crystal; space group; functional; atomic volume [Å³/atom]
Pt2Ni3Al5; P2/m, No. 10; GGA-PBEsol; 12.8